Formula & Space group & Case & Method & Remark & Result \\
\hline
CoSeO4·5H2O & P-1 & (01-1) surface, ending in H (out of OH3) over H (out of OH), O, half a plane of O, H, H, half a plane of O, O (out of OH), SeH, OH2 (out of OH3) and H & r2SCAN+U+rVV10 & - & surface energy γ 0.3 J/m² \\
As4 Ga2 Mg1 Si1 & I-42m & hole self-trapping & r2SCAN meta-GGA & no self-trapped carrier was found & polaron self-trapping energy 0.00 eV \\